First-principles data

Ti₂MnB₆ (R3̄m, no. 166) was studied in PET-OMat-S (machine-learned potential), where its elastic constant C44 equals 182.8 GPa, its Poisson's ratio (Hill average) equals 0.187, its longitudinal speed of sound in a polycrystal equals 10.34 km/s, its transverse speed of sound in a polycrystal equals 6.413 km/s and its elastic Debye temperature equals 1042 K.

Within HSE, ζ′-Au₅Sn (+1.5% uniaxial deformation along [0001]) (remark: without LO-TO splitting) is found to have a top optical phonon of 124 cm-1.

VRh₂Pt (Ama2, no. 40) was studied in vdW-DF3-opt2, where its volume equals 13.8 Å³/atom.

Cu2Si (Immm) was studied in PET-OMat-S (machine-learned potential), where its bulk modulus equals 131 GPa.